DFT results

Formula & System & Method & Remark & F 1s XPS chemical shift referenced to the F atom bonded to B in the free BF$_3$ molecule [eV] \\
\hline
hydroxylated m-HfO$_2$(001) slab with 7.6 bridge-bonded OH per nm² of surface & F atom (bonded to B; accepting an H bond from O; one of 2 alike) of intact adsorbed BF3, coverage = 0.95/nm2 & HSE06 ΔSCF on r2SCAN+rVV10 geometries & not checked against measurements & -3.63 \\